Simulation summary

We ran HSE06+D3 on Ga2Se3 in P-3m1 and found that its net moment is 0.0 μB per atom.